We ran r²SCAN on the (100) AcBaP2Pd2 surface (P21) and found that its work function is 2.38 eV.